Simulation summary

- monoclinic HfO2 (P2_1/c), H–vacancy complex (H_i–Va_O), on O bonded to 3 Hf at 2.08 Å on average, magnetization 1 μB per cell at charge +2 and 0 μB per cell at charge +1, not the lowest-energy form at charge +1: r²SCAN (remark: one charge is never the lowest (negative U); the pair isn't bound at some charges; such barriers missed their lab check, and real ones can be far lower) classical barrier to electron trapping by the defect in charge state +2, from configuration-coordinate curves 0.06 eV, Marcus electron-capture barrier, q = +2 0.04 eV
- GaAs, Rh-for-Ga substitution (Rh_Ga), spin magnetic moments of 2 and 3 μB in charge states 0 and -1, respectively: DD-r2SCAN (remark: the spin is unsure; the carrier changes its orbital on the way; such barriers missed their lab check, and real ones can be far lower) classical barrier to electron trapping by the defect in charge state 0, from configuration-coordinate curves 0.48 eV, Marcus electron-capture barrier, q = 0 0.54 eV, Marcus-theory energy barrier to hole capture, initial charge -1 0.55 eV
- rutile TiO2 (P42/mnm), Cu on Ti's site, net spin 3 μB at charge 0 and 2 μB at charge -1: HISS (remark: the same atoms are lower as another defect; a real capture probably passes through an excited state; depends on the cell's size; the host also self-traps holes; from an extrapolated curve; such barriers missed their lab check, and real ones can be far lower) classical thermal barrier for hole capture from the 1D configuration-coordinate model, starting charge state -1 0.05 eV, Marcus-theory energy barrier to hole capture, initial charge -1 0.03 eV
- 4H-SiC (P6_3mc), O–Si complex (O_i–Si_C), C(k) site, total magnetization 1 μ_B (q = +1) and 0 μ_B (q = 0): r²SCAN (remark: one charge is never the lowest (negative U); the carrier changes its orbital on the way; from an extrapolated curve; such barriers missed their lab check, and real ones can be far lower) classical thermal barrier for hole capture from the 1D configuration-coordinate model, starting charge state 0 0.01 eV
- beta-Ga2O3, vacancy–F complex (Va_Ga–F_O), Ga site: 4-fold O coordination, mean distance 1.84 Å, O site: 3-fold Ga coordination, mean distance 1.91 Å, net moment 3 μB (q = +1) and 2 μB (q = 0), metastable geometry for q = +1: HISS (remark: the carrier changes its orbital on the way; from an extrapolated curve; such barriers missed their lab check, and real ones can be far lower) classical barrier to electron trapping by the defect in charge state +1, from configuration-coordinate curves 1.62 eV
- alpha-Al2O3, vacancy–Ga complex (Va_O–Ga_Al), spin magnetic moments of 0 and 1 μB in charge states 0 and -1, respectively: HISS (remark: such barriers missed their lab check, and real ones can be far lower) classical barrier to electron trapping by the defect in charge state 0, from configuration-coordinate curves 0.00 eV, Marcus electron-capture barrier, q = 0 0.00 eV
- monoclinic ZrO2 (P21/c), Bi on Zr's site, net spin 1 μB at charge 0 and 0 μB at charge -1: HISS (remark: one charge is never the lowest (negative U); such barriers missed their lab check, and real ones can be far lower) classical barrier to electron trapping by the defect in charge state 0, from configuration-coordinate curves 1.68 eV, Marcus electron-capture barrier, q = 0 1.90 eV